Calculated properties

InGaZnO4 in a low-density amorphous state at 4.75 g/cm³, O atom (neighbours Ga at 1.85 Å (which has 4 O), Ga at 1.85 Å (4 O), Zn at 2.01 Å (3 O); 2.92 Å from the defect) at interstitial H (charge -1; as H on metal; nearest metals Zn at 1.7 Å, In at 2.2 Å, In at 2.2 Å, Ga at 2.9 Å and In at 3.3 Å) by HSE06 ΔSCF on r2SCAN geometries (remark: not checked against measurements; a learned potential made the glass; usually not the lowest form at this charge; includes a lasting rearrangement of the glass; without the cell's charged background, about 0.2 eV higher per unit of positive charge) → core-level O 1s binding-energy shift (relative to its element's mean in the defect-free film) -0.10 eV